With GGA-PBEsol, we obtain for the band of the symmetric Si-O stretch of O bonded to C and Si (mixed with the skeletal bend at Si bonded to C and three O; one mode per cell) at the reacting site after the step O-H* + Si(nPr)(OMe)3 → O-Si(nPr)(OMe)2* + MeOH on α-cristobalite SiO2(101) with 4.9 single silanols per nm² (1.6 nm² cell) (remark: the product may have lower forms) a mean bond distance of the stretching bonds of 1.658 angstrom.